Simulation summary

PBEsol gives interstitial-site C at the 86° asymmetric boundary joining (8 -9 1 5) and (4 -3 -1 -15) grain surfaces in Ru (hcp) (MLFF-screened site, rank 44 out of 84 counting from the most stable, areal solute concentration 0.97 atoms/nm²) (remark: not checked against measurements) an impurity segregation energy from the most stable site in the ruthenium bulk (negative if the impurity is bound) of -0.60 eV.